DFT results

crystal	symmetry	system	functional	surface formation energy [J m-2]
Pt3Si	Pnma	(101) facet	r²SCAN	1.6
Hf14ZrWO32	P1	(010) surface	r²SCAN	1.6
Ba3Sn2	P4/mbm	(210) facet	r²SCAN	0.5
Hf3MnFe8	R3m	(10-11) facet	r²SCAN	2.5